Crystal  Symmetry  System  Theory  Result
KNaC6Cl  R3m  -  r²SCAN+rVV10  minimum plasma frequency over polarization directions 1.16 eV; solar absorption efficiency of a flat surface 48 %; plasmonic quality factor −ε1/ε2 at 633 nm 2.58; 633 nm reflectivity 59 %
Mg2RhPdSb2  P-4m2  -  r²SCAN  minimum plasma frequency over polarization directions 4.73 eV; solar absorption efficiency of a flat surface 34 %; plasmonic quality factor −ε1/ε2 at 633 nm 1.36; 633 nm reflectivity 63 %; visible light transmittance of a film 10 nm thick 68 %; ΔR between polarizations at 633 nm 3 points
ScTiN2  P4/mmm  -  r²SCAN  minimum plasma frequency over polarization directions 5.83 eV; solar absorption efficiency of a flat surface 46 %; plasmonic quality factor −ε1/ε2 at 633 nm 0.00; 633 nm reflectivity 16 %; visible light transmittance of a film 10 nm thick 71 %; ΔR between polarizations at 633 nm 15 points
Mg2AuAl3  P63/mmc  wavelength: 300, thickness: 10  PBEsol  minimum plasma frequency over polarization directions 3.81 eV; second-largest principal plasma energy ħω_p as a fraction of the largest 1; 300 nm reflectivity 77 %; plasmonic quality factor −ε1/ε2 at 300 nm 1.99; L* colour parameter 90; a* 1
Sr4NiAg  Pmc21  -  r²SCAN  minimum plasma frequency over polarization directions 2.52 eV; solar absorption efficiency of a flat surface 37 %; plasmonic quality factor −ε1/ε2 at 633 nm 0.84; 633 nm reflectivity 62 %; visible light transmittance of a film 10 nm thick 47 %; ΔR between polarizations at 633 nm 2 points
Li3Sn  Fm-3m  wavelength: 555, thickness: 10  PBEsol  minimum plasma frequency over polarization directions 5.84 eV; second-largest principal plasma energy ħω_p as a fraction of the largest 1; width of the transparency window above the lowest plasmon 0.58 eV; 555 nm reflectivity 12 %; plasmonic quality factor −ε1/ε2 at 555 nm 0.00; L* colour parameter 46
LuSeS  P4/nmm  -  r²SCAN  minimum plasma frequency over polarization directions 0.84 eV; solar absorption efficiency of a flat surface 41 %; plasmonic quality factor −ε1/ε2 at 633 nm 1.32; 633 nm reflectivity 67 %; visible light transmittance of a film 10 nm thick 87 %
HfZr2N3  I4/mmm  wavelength: 633, thickness: 10  r²SCAN  minimum plasma frequency over polarization directions 5.20 eV; width of the transparency window above the lowest plasmon 0.25 eV; 633 nm reflectivity 90 %; plasmonic quality factor −ε1/ε2 at 633 nm 3.71; L* colour parameter 95; a* -1